DFT results

* CdLiPSe4 (I-4, no. 82): MACE-MPA-0 (machine-learned potential) lowest zone-centre optic mode frequency (negative when imaginary) 33.67 cm⁻¹